Calculated properties

Compound  Space group  Case  Theory  Surface energy σ [J m-2]
La3Pd2CuIn3  P-62m  (10-10) surface, ending in La over Pd  r2SCAN  1.13